Calculations on La2Ru2GaSi (lanthanum ruthenium gallium silicide) (space group P4mm, no. 99) (lattice parameters set to La2Ru2SnSi values) with r2SCAN meta-GGA yield a density of states within about 0.2 eV of the Fermi level of 0.823 states/eV per atom. Calculations on Lu2Si2O7 (space group C2/m) (+2.25% shear strain between [001] and [010]) with HSE06 hybrid DFT (remark: doubtful) yield a hole mass (harmonic mean over directions) of 2.518 m_e. Calculations on MgAuCl3 (magnesium gold chloride) (space group R-3, no. 148) (lattice parameters set to MgAgCl3 values) with B3LYP yield a calculated band gap of 4.03 eV. Calculations on Pt4NbS6Se4 (space group P3m1, no. 156) (uniaxial ε_[11-20] = +2.4%, ε_⊥ = 0) with r²SCAN+rVV10 yield a mean distance to the nearest neighbour of 2.453 Å, a shortest distance from S to its first shell of neighbours of 2.397 Å and a longest distance from S to its first shell of neighbours of 2.522 Å. Calculations on intermetallic Sc2ZrPd (space group P4/mmm, no. 123) (under biaxial strain of +1% in the (001) plane) with HSE12s yield a calculated band gap of 0.00 eV. Experimentally, Xe (Fm-3m) has a = 6.25 Å (solid, 88 K). Experimentally, Xe (solid, Fm-3m) has a density of 3.77 g/cm³ (solidified gas). With HSE06+D3, we obtain for Xe (xenon) (space group Fm-3m, no. 225) a density of 3.028 g/cm³, a mean distance to the nearest neighbour of 4.670 Å, a lattice constant a of 6.604 Å and a mean distance from the Xe site to its 12 nearest neighbours of 4.670 Å. With SG4, we obtain for C4Cl2F6Te (space group C2/c) a calculated band gap of 2.96 eV. Calculations on Sr3Ta2O8 (strontium tantalum oxide) (space group R-3m, no. 166) with mBJ (remark: doubtful) yield a hole mass (harmonic mean over directions) of 2.795 m_e. With HSE06 hybrid DFT, we obtain for intermetallic Zr6AgSn (space group Pm-3, no. 200) (remark: doubtful: it includes the strain energy of another functional's geometry) a formation energy of -0.20 eV per atom. Calculations on WSTe (space group P2/m, no. 10) (lattice parameters set to TiSTe values) with DFT (PBEsol) yield a density of states within about 0.2 eV of the Fermi level of 0.457 states/eV per atom. With SevenNet-0 (machine-learned potential), we obtain for Hf3Co2V2Si5 (hafnium cobalt vanadium silicide) (space group Pmm2, no. 25) a volume of 16.5 Å³ per atom. Calculations on NaNbO2 (sodium niobium oxide) (space group P-6m2, no. 187) with MACE-MPA-0 (machine-learned potential) yield a bulk modulus of 140 GPa.